formula & theory & remark & lg(k_fwd/s⁻¹) at 200 °C & lg(k_fwd/s⁻¹) at 300 °C & lg(k_fwd/s⁻¹) at 400 °C & log10 of the reverse rate coefficient in s⁻¹ per surface site at 300 °C, for unit coverages of the reacting species \\
\hline
the reaction CH3CNC(CH2)CH2* → CH2C(CH2)NCCH2* + H* on Al-terminated θ-CuAl2(001) & harmonic transition-state theory on r²SCAN+rVV10//rev-vdW-DF2 & the same calculation in rev-vdW-DF2 missed its lab check on barriers; the surface itself rearranges & 4.0 & 5.6 & 6.7 & 6.1 \\